Calculated properties

compound	system	functional	remark	⁷¹Ga quadrupolar coupling constant C_Q [MHz]	EFG tensor asymmetry
amorphous InGaZnO<sub>4</sub> (a-InGaZnO<sub>4</sub>)	Ga atom (bonded to 6 O; 2.42 Å from the defect) at interstitial H (charge +1; as a hydroxyl; nearest metals In at 2.3 Å, Ga at 2.4 Å, In at 2.5 Å, Ga at 2.6 Å and Ga at 2.9 Å)	r2SCAN	such values missed their lab check; a learned potential made the glass	6.3	0.44